Simulation summary

Crystal & Symmetry & Case & Method & Ionisation energy [eV] \\
\hline
PbBiO2F(0 1 0) surface & No. 11 & t_film = 7.7 Å & HISS & 5.97 \\